{"formula": "S substituting for Ni at the Σ3 (112)[1-10] symmetric tilt grain boundary in NiAl with the CsCl structure", "case": "one solute atom per 0.80 nm²", "xc": "r2SCAN meta-GGA", "remark": "not checked against measurements", "segregation energy from a substitutional site in bulk NiAl (negative if bound) (most stable site) [eV]": -0.79}